According to transition-state theory on ωB97M-V//r2SCAN+rVV10, the etch step (*Si)2SiCl2 + HCl(g) → (*Si)SiCl3 + *SiH (HCl breaking the Si-Si back bond; once the site has reacted with 1 HCl) on Si(100)-(2×1), with one Cl on each dimer atom (1.18 nm² cell) (remark: r2SCAN+rVV10 missed its lab check on barriers; includes the strain of a crowded layer) has a log10 of the rate of passing over the activation barrier in s⁻¹ per available site, gas reactant at 1 Torr, 25 °C of -26.3, a log10 of the rate of passing over the activation barrier in s⁻¹ per available site, gas reactant at 1 Torr, 250 °C of -13.9, a log10 of the rate of passing over the activation barrier in s⁻¹ per available site, gas reactant at 1 Torr, 600 °C of -7.2, a log10 of the first-order rate constant in s⁻¹ for reaction of the adsorbed reactant at 25 °C of -20.7 and a log10 of the first-order rate constant in s⁻¹ for reaction of the adsorbed reactant at 250 °C of -7.4.
At the transition-state theory on r2SCAN+rVV10 level, the etch step (*O)2SiF2 + PF3(g) → (*O)SiF3 + *OPF2 (PF3 breaking the Si-O back bond) on hydroxylated α-quartz SiO<sub>2</sub>(0001) (9.7 geminal silanols/nm²) (1.44 nm² cell) (remark: this method missed its lab check on barriers) shows a log₁₀[r(1 Torr, 25 °C)/s⁻¹] for reaction from the gas phase (r per free site) of -46.4, a log₁₀[r(1 Torr, 250 °C)/s⁻¹] for reaction from the gas phase (r per free site) of -26.3, a log₁₀[r(1 Torr, 600 °C)/s⁻¹] for reaction from the gas phase (r per free site) of -15.4, a base-10 logarithm of the first-order rate constant in s⁻¹ for reaction of the adsorbed reactant at 25 °C of -39.7, a base-10 logarithm of the first-order rate constant in s⁻¹ for reaction of the adsorbed reactant at 250 °C of -18.1 and a base-10 logarithm of the first-order rate constant in s⁻¹ for reaction of the adsorbed reactant at 600 °C of -6.6.